Simulation summary

PET-MAD-S 1.6 (machine-learned potential) gives the (0001) surface of Ir (P63/mmc) (11.1 Å film) a specific surface energy of 2.61 J/m^2. PBEsol+SOC gives the UPO$_4$Cl (001) surface (Cmcm, No. 63) (7.0 Å thin film) (remark: doubtful: differences from other cells or methods may come from unequal k-meshes, smearings or other settings) a specific surface energy of 0.47 J/m^2. HSE gives the (101) surface of Nb3Si2 (P4/mbm) (7.7 Å film) (remark: doubtful: it includes the strain energy of another functional's geometry) a specific surface energy of 2.72 J/m^2. r²SCAN predicts that the (001) surface of SrPdP (P213) (12.7 Å film) has a specific surface energy of 1.00 J/m^2. r²SCAN gives the PdFeTe$_2$ (10-10) surface (P-3m1, No. 164) (10.3 Å thin film) a specific surface energy of 0.44 J/m^2. LDA predicts that the Ca$_3$CrN$_3$ (001) surface (Cmcm, No. 63) (10.0 Å thin film) (remark: doubtful: it includes the strain energy of another functional's geometry) has a specific surface energy of 1.12 J/m^2. LDA predicts that the (010) surface of K2BC3N3 (Fdd2) (6.6 Å film) (remark: doubtful: it includes the strain energy of another functional's geometry) has a specific surface energy of 0.26 J/m^2. r2SCAN+rVV10 gives the (100) surface of ScGaAl (Pnma) (9.9 Å film) (remark: doubtful: it includes the strain energy of another functional's geometry) a specific surface energy of 1.81 J/m^2. r²SCAN predicts that the MgZn$_3$SeTe$_3$ (010) surface (Cm, No. 8) (10.7 Å thin film) has a specific surface energy of 0.28 J/m^2. GGA-PBEsol gives the (010) surface of TlHfSe2Cl (P21/m) (11.3 Å film) a specific surface energy of 0.35 J/m^2. HSE predicts that the (110) surface of NiTaO4 (I41md) (11.6 Å film) has a specific surface energy of 0.90 J/m^2. SevenNet-l3i5 (machine-learned potential) gives the Ca$_3$Sn (0001) surface (P6$_3$/mmc, No. 194) (11.1 Å thin film) a specific surface energy of 0.46 J/m^2. HSE predicts that the Pd$_2$AuSi$_4$ (11-20) surface (R-3m, No. 166) (9.7 Å thin film) (remark: doubtful: it includes the strain energy of another functional's geometry) has a specific surface energy of 0.83 J/m^2. TM predicts that the (10-10) surface of Mg2ScPd2 (P-3m1) (11.7 Å film) (remark: doubtful: it includes the strain energy of another functional's geometry) has a specific surface energy of 1.47 J/m^2. GGA-PBEsol predicts that the (010) surface of In4GaPAs4 (Cm) (4.2 Å film) has a specific surface energy of 0.48 J/m^2. LDA gives the (11-20) surface of Ge3SeTe2 (P3m1) (8.2 Å film) (remark: doubtful: it includes the strain energy of another functional's geometry) a specific surface energy of 0.45 J/m^2.